First-principles data

[PW91] Pt10AuAlP2 (Pmmm), Au_Pt^0 (11-fold site), 28-atom supercell, referenced to the pure elements (remark: doubtful: it includes the strain energy of another functional's geometry): formation energy = 0.77 eV
[r²SCAN] WMo3Se8 (Pmm2), neutral Se vacancy (site 1 of 4), 24-atom cell, from the pure elements (remark: doubtful: it includes the strain energy of another functional's geometry): formation energy = 2.99 eV
[PBE] ZnSiO3 (zinc metasilicate) (C2/m), v_Zn^0, 30-atom supercell, referenced to the pure elements: formation energy = 4.63 eV
[PBE] GaAlN2 (P3m1), Ga_i^0, 48-atom supercell, referenced to the pure elements: formation energy = 8.62 eV
[PBEsol] GeSiS2Se2 (C2), v_Si^0, 30-atom supercell, referenced to the pure elements (remark: doubtful: it includes the strain energy of another functional's geometry): formation energy = 3.51 eV
[PBEsol] stannite Cu2ZnGeS4 (I-42m), neutral Ge vacancy, 32-atom cell, from the pure elements: formation energy = 3.34 eV
[r²SCAN] layered LiTiO2 (R-3m), neutral Li vacancy, 28-atom cell, from the pure elements: formation energy = 1.45 eV
[PET-OMat-S (machine-learned potential)] Sn3Ge2SiN8 (C2/m), Si_Sn^0 (6-fold site), 28-atom supercell, referenced to the pure elements: formation energy = -2.56 eV
[PBEsol] B20 PtAl (P213), v_Pt^0, 32-atom supercell, Al-rich conditions: formation energy = 0.09 eV
[PBE] Sn2GeSi5 (Cm), Si_i^0, 32-atom supercell, referenced to the pure elements: formation energy = 2.46 eV
[PET-MAD-S 1.6 (machine-learned potential)] Ta2Si (ditantalum silicide) (I4/mcm), v_Ta^0, 24-atom supercell, Ta-rich conditions: formation energy = 3.04 eV
[PET-MAD-S 1.6 (machine-learned potential)] Si5C4Ge (I-4), neutral Ge-on-Si antisite (4-fold site), 40-atom cell, from the pure elements: formation energy = 1.16 eV